When a tellurium atom occupying an arsenic lattice site (TeAs) (site 3 of 4) in triclinic In6GaAs7 (P1) (1 in 14) is calculated with vdW-DF (remark: doubtful: it includes the strain energy of another functional's geometry), the substitution energy is 0.05 eV. We ran PET-OMAD-S (machine-learned potential) on tetragonal Ta3TiVC5 (I4mm) and found that its elastic constant C44 is 126.8 GPa, its Poisson's ratio (Hill average) is 0.254, its longitudinal speed of sound in a polycrystal is 6.777 km/s, its transverse speed of sound in a polycrystal is 3.894 km/s and its elastic Debye temperature is 590.2 K. When a neutral Sc vacancy (next to 3 C) in Sc8C3Se4O (R-3m) (32-atom cell) is calculated with HSE06 hybrid DFT, the density of states within about 0.4 eV of the Fermi level is 0.110 states/eV per atom. When the tetragonal ScPt2Si2(100) surface (P4/nmm) (9.7 Å film) is calculated with r2SCAN meta-GGA, the surface energy is 1.62 J/m2. When an antimony atom occupying an arsenic lattice site (SbAs) in chalcopyrite zinc silicon arsenide (I-42d) (1 in 16) is calculated with r2SCAN meta-GGA, the substitution energy is 0.77 eV. When the cubic Y2CuGa(110) surface (Fm-3m) (9.9 Å film) is calculated with DFT-LDA, the theoretical band gap is 0.00 eV. We ran HSE06 hybrid DFT on the rhombohedral CaZnPH(11-20) surface (R-3m) (9.9 Å film) and found that its electron affinity is 2.59 eV. We ran r2SCAN meta-GGA on a film with its surfaces parallel to the (11-20) planes of Y3C (about 7 Å thick) and found that its theoretical band gap is 0.00 eV.